DFT results

* TiN(111), with a full layer of O in the places of the next N, one impact of a neutral 25 eV Ar atom, incident along the normal, on a line that passes 0.46 Å from O 0.9 Å above the top and 1.34 Å from Ti at the top, slab at 0 K, at the moment of the greatest force on the projectile: r²SCAN molecular dynamics (remark: one trajectory, not a mean) projectile force F_proj 23.4 eV/Å, internuclear distance between the projectile and the closest O atom 1.60 Å, projectile depth below the topmost host atom (negative if above) -2.00 Å, projectile KE 9.60 eV
* reaction Mo(N(CH3)2)4* → Mo(N(CH3)2)3* + N(CH3)2* on Si-terminated tetragonal MoSi2(112) precovered with 3.6 N(CH3)2 per nm², 1.65 nm² cell: RPBE//rev-vdW-DF2 (remark: the reactant is unbound in this method, so this means little) forward barrier E_a,fwd, referenced to the adsorbed reactant 3.15 eV
* vacancy-compensated Ga-doped ZrO2 (monoclinic, P21/c) with 12.5% Ga on cation sites and 3.12% vacancies on O sites, clamped to the polar phase's (111) plane at -2% biaxial strain, in its own lowest orientation, one quasi-random Zr28Ga4O62 cell: HSE06 on r²SCAN+rVV10 geometries (remark: not checked against measurements; the monoclinic phase is strongly distorted) theoretical electronic band gap (counting any defect levels) 5.24 eV
* hydroxylated anatase TiO2(001) surface (4.7 terminal OH/nm²), O atom (in C6H18N3O3Ti; bonded to O and C, and to Ti of the surface) of the adsorbed product of the step O-Ti(NMe2)3* + O3 → O-Ti(NMe2)2(NMeCH2-OOOH)* (earlier: Ti(NMe2)4 binds at O-H and loses NMe2 as HNMe2), coverage 0.78 per nm²: r²SCAN ΔSCF on r²SCAN+rVV10 geometries (remark: not checked against measurements; the real surface's full reconstruction is left out; the product may have lower forms) O 1s core-level shift in the initial-state approximation (referenced to O bonded to O in gas-phase O3) -0.31 eV
* O vacancy near the interface of SiO2 on a Si0.75Ge0.25(001) layer strained to the Si lattice, 2.0 Å into the amorphous SiO2 from interface 1, total charge +1, reaction: among the atoms of Si-H-Si, a step that breaks Si-H and forms Si-Si and O-H: HSE06 + transition-state theory with a kT/h prefactor (remark: one path at one site in one model; a more direct path may be much lower; the products have a lower arrangement; not checked against measurements) log10(k_rev/s⁻¹) with zero-point energy correction at 125 °C -7.1, log10(k_rev/s⁻¹) with zero-point energy correction at 400 °C 1.3
* clean (001) face of HfO2 in the monoclinic phase, surface O atom (bonded to 2 Hf, and to Al of the adsorbate; 0.1 Å above the adsorbate-free surface's top heavy atom; one of 2 alike) beside reacted AlMe2(OiPr) (split into C4H10AlO (on Hf and O) and CH3 (on Hf)), coverage 0.95 per nm²: r²SCAN ΔSCF on r²SCAN+rVV10 geometries (remark: its lab check passed, but had no case like this; the surface is metastable, as it has a lower form; other products may be lower) O 1s BE (vs. E_vac of the adsorbate-free surface, one-point calibration to experiment) 536.11 eV, E_B(O 1s) − E_B(substrate O 1s) 0.07 eV, initial-state contribution to the O 1s core-level shift relative to the substrate peak -0.25 eV, O 1s XPS shift due to final-state effects, measured from the substrate's own peak 0.32 eV
* bare Co(0001), C atom (bonded to H, 2 C and Mo; C-C 1.40 to 1.42 Å, C-Mo 2.35 Å; one of 6 alike) of intact adsorbed Mo(C6H6)2, coverage 1.19 per nm²: r²SCAN ΔSCF on r²SCAN+rVV10 geometries (remark: its lab check passed, but had no case like this; partly dissociated, with a bond stretched by over 18%) BE(C 1s) relative to the Fermi edge with single-line experimental calibration 284.71 eV
* ordered Hf0.5Zr0.5O2 (Cmmm), Rh_Hf center: HSE06 nearest-neighbour distance d_NN of Rh (neighbour: O), charge -2 2.10 Å, rhodium displacement from the lattice site in the -2 charge state 0.00 Å, nearest-neighbour distance d_NN of Rh (neighbour: O), charge -3 2.21 Å, rhodium displacement from the lattice site in the -3 charge state 0.00 Å, nearest-neighbour distance d_NN of Rh (neighbour: O), charge -5 1.98 Å, rhodium displacement from the lattice site in the -5 charge state 1.28 Å
* Co-substituted Mo site at the tetragonal MoSi2(110)–β-Si3N4(0001) coincidence-lattice interface, one solute atom per 0.53 nm², matched at 3:1 surface cells, rotated by 29.9°, Si3N4 strained by 3.1% and 2.8%: r²SCAN (remark: not checked against measurements; an idealized interface, with no sites tried inside the Si3N4) lowest segregation energy, referenced to a substitutional site in bulk MoSi2 (negative values favour segregation) -2.95 eV
* aqueous reaction with reactants H2O2 and Ge(OH)3(NHGeH3) and products Ge(OH)3(OOH) and GeH3(NH2), undissociated molecules at 1 mol/L in pure water, no explicit solvent: r²SCAN-D4/SMD//B3LYP-D4 (remark: checked against only a few measurements) ΔG_rxn at 25 °C -0.6 kJ mol⁻¹
* gaseous SiHI2OH: ωB97X-D3(BJ) magnitude of the dipole moment 0.93 D
* tetragonal SrTiO3, nearest-neighbor Al_Ti–F_O pair, charge +1, spin 1/2, on the O site with 4 Sr and 2 Ti at a mean 2.49 Å, about C1 symmetry, nucleus: Al with 5 O at 1.87 to 1.88 Å and 1 F at 2.00 Å, part of the defect, 1.87 Å from the atom with the most spin: PBEsol on HSE06 geometries (remark: some of the distortion may be the host's own; the isotropic part lacks core polarization) isotropic hyperfine parameter a for ²⁷Al -19.7 MHz, ²⁷Al anisotropic hyperfine constant b (A∥ = a + 2b) -0.64 MHz